Simulation summary

Q: What does a mean-field microkinetic model on optB88-vdW//rev-vdW-DF2 (worse than guessing on published processes) give for the thermal ALD cycle TiF4 → purge → SiHCl3 → purge → H2 → purge for Ti5Si3 on the Si/Ti-terminated (0001) surface of Ti5Si3 (doses: 10 Pa for 2 s then 100 Pa for 10 s then 100 Pa for 10 s, with 5 s purges) (remark: this model missed its lab check; some by-products' volatility is assumed; etching, with solid TiCl3 favoured; that may be false, as this functional puts deposition too far uphill)?
A: The net Si growth per cycle at 200 °C is -0.12 atoms/nm² and the net Ti growth per cycle at 200 °C is -0.20 atoms/nm².

Task: estimate the result of a mean-field microkinetic model on rev-vdW-DF2 (worse than guessing on published processes) for TiI4/SiHCl3/H2 thermal ALD of TiSi2 on Si/Ti-terminated C54-TiSi2(131) (a < b < c axes) (doses: 10 Pa for 2 s then 100 Pa for 10 s then 100 Pa for 10 s, with 5 s purges) (remark: this model missed its lab check; some by-products' volatility is assumed; by-products leave only because the model's crowding weakens their binding; self-limited growth).
Answer: net Si growth per cycle at 300 °C 1.2 atoms/nm² and net Ti growth per cycle at 300 °C 0.62 atoms/nm²